{"compound": "ordered Si0.5Ge0.25Sn0.25", "space_group": "R3m", "system": "(11-20) surface plane, 8.2 Å film with H-terminated surfaces", "method": "PBEsol", "ionization energy [eV]": 4.6}
{"compound": "In2Al3P3As2", "space_group": "R3m", "system": "(11-20) surface plane, 8.1 Å thick", "method": "HSEsol", "ionization energy [eV]": 5.9}